orthorhombic Sr2Pt3AgSb4 in C222, potassium atom occupying a strontium lattice site (KSr), sublattice concentration 1/6 | r2SCAN | density of states within about 0.4 eV of the Fermi level: 0.386 states/eV per atom
(100) monoclinic Co2Ge3O8 surface in C2/m, 4.8 Å slab | HISS | largest spin moment on one atom: 2.561 μB
Ga3NPSb in Imm2, (100) surface, 7.3 Å film | LDA | calculated band gap: 0.00 eV
(110) orthorhombic CoGa2Al6 surface in Immm, 13.5 Å slab | HSE06 | work function: 4.23 eV